Computed values

According to MACE-MPA-0 (machine-learned potential), ScTiNi$_2$ (P4/mmm) (remark: without LO-TO splitting) has a highest phonon wavenumber at q = 0 (without LO–TO splitting) of 239 cm⁻¹.
At the PET-MAD-S 1.6 (machine-learned potential) level, Li$_4$CaSb$_2$ (R$\bar{3}$m) (remark: without LO-TO splitting) shows a highest phonon wavenumber at q = 0 (without LO–TO splitting) of 397 cm⁻¹.
According to DFT (PBEsol), CaAuZn$_3$ (Cmcm) (remark: without LO-TO splitting) has a highest phonon wavenumber at q = 0 (without LO–TO splitting) of 213 cm⁻¹.
At the bond-order (force field) level, CdZn$_4$Te$_5$ (Cm) (remark: without LO-TO splitting) shows a highest phonon wavenumber at q = 0 (without LO–TO splitting) of 240 cm⁻¹.
At the DFT (PBEsol) level, CaPtGe (P$\bar{6}$2m) (remark: without LO-TO splitting) shows a highest phonon wavenumber at q = 0 (without LO–TO splitting) of 255 cm⁻¹.
According to PET-OMat-S (machine-learned potential), TaNb$_4$Se$_2$S$_2$ (C2/m) (remark: without LO-TO splitting) has a highest phonon wavenumber at q = 0 (without LO–TO splitting) of 342 cm⁻¹.
According to r2SCAN meta-GGA, FeCoPtNi (R3m) (remark: without LO-TO splitting) has a highest phonon wavenumber at q = 0 (without LO–TO splitting) of 255 cm⁻¹.
At the DFT (PBEsol) level, Sr$_2$AgGa (Amm2) (remark: without LO-TO splitting) shows a highest phonon wavenumber at q = 0 (without LO–TO splitting) of 151 cm⁻¹.
According to DFT (PBEsol), Sc6N5 (C2/m) (remark: without LO-TO splitting) has a highest phonon wavenumber at q = 0 (without LO–TO splitting) of 595 cm⁻¹.
According to DFT (PBEsol), TaNbCrFe (P4mm) (remark: without LO-TO splitting) has a highest phonon wavenumber at q = 0 (without LO–TO splitting) of 295 cm⁻¹.
At the SevenNet-0 (machine-learned potential) level, Cs$_2$TaF$_2$Br$_4$ (C2/m) (remark: without LO-TO splitting) shows a highest phonon wavenumber at q = 0 (without LO–TO splitting) of 544 cm⁻¹.
According to SevenNet-l3i5 (machine-learned potential), V$_2$CS (R$\bar{3}$m) (remark: without LO-TO splitting) has a highest phonon wavenumber at q = 0 (without LO–TO splitting) of 648 cm⁻¹.
According to PET-OMat-S (machine-learned potential), NbAu (P4/mmm) (remark: without LO-TO splitting) has a highest phonon wavenumber at q = 0 (without LO–TO splitting) of 176 cm⁻¹.
According to DFT (PBEsol), TiNb$_7$ (I4/mmm) (remark: without LO-TO splitting) has a highest phonon wavenumber at q = 0 (without LO–TO splitting) of 228 cm⁻¹.
At the DFT (PBEsol) level, Rb2MnHgCl6 (Fm-3m) (remark: not the ground state; without LO-TO splitting) shows a highest phonon wavenumber at q = 0 (without LO–TO splitting) of 260 cm⁻¹.
According to PET-MAD-S 1.6 (machine-learned potential), CsAuClF$_2$ (C2/m) (remark: without LO-TO splitting) has a highest phonon wavenumber at q = 0 (without LO–TO splitting) of 583 cm⁻¹.